DFT results

[optB86b-vdW] tetragonal Al4SnAs2Se (space group I-42m) (remark: doubtful: it includes the strain energy of another functional's geometry): heat of formation = -0.36 eV per atom
[r²SCAN] tetragonal Hf3Au2 (space group I4/mmm): heat of formation = -0.41 eV per atom